First-principles data

formula & system & method & remark & ionisation potential shift relative to the clean slab (measured from the bulk valence band maximum, averaged over the two faces) [eV] \\
\hline
T-phase (P42/nmc) ZrO$_2$ (101) film with 5 layers of metal ions and vacuum on both sides & Miller indices referred to a 3.6 × 3.6 × 5.2 Å cell, 1 HF adsorbed per 45 Å² surface cell on each side & one-shot HSE06 on r2SCAN+rVV10 orbitals and geometries & not checked against measurements; sensitive to the arrangement of H & 0.24 \\
T-phase (P42/nmc) HfO$_2$ (110) film with 6 layers of metal ions and vacuum on both sides & Miller indices referred to a 3.6 × 3.6 × 5.2 Å cell, 4 H$_2$O adsorbed per 26 Å² surface cell on each side & r2SCAN+rVV10 & not checked against measurements; some molecules are loosely bound and turn easily; the bare film was held to its symmetry; sensitive to the arrangement of H & -1.69 \\
free-standing (111) slab of polar orthorhombic (Pca21) Hf$_{0.5}$Zr$_{0.5}$O$_2$ with 2 cation layers & polar axis: c, ordering: alternate Hf and Zr planes, adsorbates per 45 Å²: 1 OH⁻ on positive face, 1 H⁺ on negative face & one-shot HSE06 on r2SCAN+rVV10 orbitals and geometries & not checked against measurements; sensitive to the arrangement of H & -0.47 \\